{"formula": "C10H18BrNO4S", "sg": "P21", "xc": "r2SCAN+rVV10 shifted to the HSE06 gap", "n at 589 nm along the indicatrix axis 43° from the crystallographic c axis": 1.63, "n(589 nm) at 29° from the a axis": 1.66, "RI at 589 nm (along b)": 1.67}